{"formula": "Ta₂NiCd₂O₈", "sg": "C2/c, #15", "xc": "PBE+U", "calculated band gap on the k-point mesh, which may exceed the true gap (0 if below 0.1 eV) [eV]": 2.73}
{"formula": "MoCSi", "sg": "I4mm, #107", "case": "biaxial ε∥ = -0.8%, (001) plane", "xc": "PET-OMat-S (machine-learned potential)", "frequency of the lowest Γ-point optical mode (negative values denote imaginary frequencies) [cm^-1]": 199.7}
{"formula": "ilmenite FeTiO₃", "case": "biaxial ε∥ = +2.4%, (0001) plane", "xc": "MACE-MPA-0 (machine-learned potential)", "strain energy per atom [meV/atom]": 11.12, "⟨σ∥⟩ (tension positive) [GPa]": 6.580}
{"formula": "Hf₂S₃Se", "sg": "P3m1, #156", "xc": "GW (G₀W₀@LDA)", "calculated energy gap [eV]": 1.06}